Calculated properties

compound, symmetry, functional, formation energy per atom [eV/atom]
F5 K1 Mn1, "P4/mmm, no. 123", r2SCAN, -2.83
Cd3 K2 Rb1 Sb3, "P-6m2, no. 187", HSEsol, -0.44
Al1 Hf3 N1, "Pm-3m, no. 221", PBE, -0.77
Ag1 Cl6 Cs2 Tc1, "Fm-3m, no. 225", r²SCAN+rVV10, -1.53
As2 Ba1 Mg2 O8, "R-3, no. 148", r2SCAN, -2.35
Al2 Mg2 S5, "P-3m1, no. 164", r²SCAN+rVV10, -1.45
B2 Co3 Sr1, "P6/mmm, no. 191", r2SCAN, -0.05
Ge2 Lu2 O7, "C2/m, no. 12", PBEsol, -2.63